DFT results

Task: estimate the r2SCAN+U shifted to the HSE06 gap result for Na₃Fe₂PdO₆ (C2/m, no. 12).
Answer: index of refraction at 589 nm for light polarized perpendicular to the ab-plane 2.03, RI at 589 nm (along a) 2.37 and refractive index along the b axis at 589 nm 2.41

Task: estimate the r2SCAN+rVV10 shifted to the HSE06 gap result for KAcTe2 (R-3m).
Answer: n_o(589 nm) 2.60 and c-axis refractive index at 589 nm 2.42